First-principles data

Q: What does PET-OMat-S (machine-learned potential) give for NbRuIrCo (Pmmm) (at 1.5 GPa)?
A: The mean atomic volume is 14.0 Å3/atom.